Formula	Space group	Case	Theory	Computed E_gap [eV]
BeZnO2	P3m1	+1.5% biaxial strain in the (0001) plane	GW (G₀W₀@PBE)	4.1